Computed values

Formula  Space group  System  Theory  Remark  ΔE_sub [eV]
SnNa2F6  P-31m  magnesium replacing sodium, 1 out of 6  MS-B86bl  doubtful: it includes the strain energy of another functional's geometry  0.59
Cu2SrO4  I41/a  selenium replacing oxygen, 1 out of 16  MACE-MPA-0 (machine-learned potential)  -  2.42